Calculated properties

r2SCAN+rVV10 predicts that HfTiO₂S₂ (space group P2₁, #4) has a density ρ of 6.32 g/cc, an E_hull (compound itself excluded from the hull) of 94 meV atom⁻¹ and a cohesive energy Ec of 6.50 eV atom⁻¹. r2SCAN gives K₄MgP₁₄ (potassium magnesium phosphide) (space group P1̄, #2) a density ρ of 1.96 g/cc, an E_hull (compound itself excluded from the hull) of 20 meV atom⁻¹ and a cohesive energy Ec of 3.22 eV atom⁻¹.